First-principles data

r²SCAN predicts that the Fe₃Pd₄Cu(111) surface (space group P4/mmm) has a work function φ of 4.4 eV.

r²SCAN gives the (111) surface of Co3CuN (space group Pm-3m) a work function φ of 5.3 eV.

r²SCAN gives the LiSiB(110) surface (space group F4̄3m) a work function φ of 3.6 eV.

r²SCAN gives the HfZrSb(001) surface (space group Pnma) a work function φ of 3.9 eV.

r²SCAN predicts that the (112) surface of TiPtSi (space group Pnma) has a work function φ of 4.6 eV.

r²SCAN gives the Y₃Cu(100) surface (space group Pnma) a work function φ of 3.1 eV.

r²SCAN gives the (102) surface of LiCaH (space group P4/nmm) a work function φ of 2.8 eV.

r²SCAN predicts that the Ta₆Mo₅Mn(101) surface (space group Immm) has a work function φ of 4.1 eV.

r²SCAN predicts that the Ti₄VGe₃(101̄0) surface (space group P3̄1m) has a work function φ of 4.8 eV.

r²SCAN gives a (001) slab of dizirconium silicide (Zr₂Si) (space group I4/mcm) a work function φ of 4.2 eV.

r²SCAN predicts that the (3-2-12) surface of Hf6InN (space group R-3) has a work function φ of 3.8 eV.

r²SCAN gives the Y₂CoSe(010) surface (space group Cmcm) a work function φ of 3.2 eV.

r²SCAN gives the Zr₃Tc₂Zn(0001) surface (space group P3̄m1) a work function φ of 3.6 eV.

r2SCAN+rVV10 gives the (10-11) surface of CoAs (space group P63/mmc) a work function φ of 4.8 eV.

r²SCAN gives the (010) surface of C54 TiGe2 (space group Fddd) a work function φ of 4.6 eV.

r²SCAN predicts that the Mn₂Fe₅Al(112) surface (space group P4/mmm) has a work function φ of 4.7 eV.